First-principles data

ZrNiGeSi (Pm, no. 6), substitutional Sb on the Si site (4-fold site), 25% Sb by GGA-PBE => DOS within ~0.4 eV of E_F 0.544 states/eV per atom